the gas-phase protolysis Nb((CH3)3CN)(N(CH3)2)3 + (CH3)3CNH2 → Nb((CH3)3CNH)((CH3)3CN)(N(CH3)2)2 + HN(CH3)2 was studied in transition-state theory with Eckart tunneling on r2SCAN-D4//ωB97X-D3(BJ) (remark: the same calculation in ωB97M-V missed its lab check on rates), where its log10 of the bimolecular rate constant in cm³/(molecule·s) at 100 °C (high-pressure limit) equals -17.9, its log10 of the bimolecular rate constant in cm³/(molecule·s) at 200 °C (high-pressure limit) equals -17.6, its log10 of the bimolecular rate constant in cm³/(molecule·s) at 300 °C (high-pressure limit) equals -17.4 and its log10 of the bimolecular rate constant in cm³/(molecule·s) at 400 °C (high-pressure limit) equals -17.2.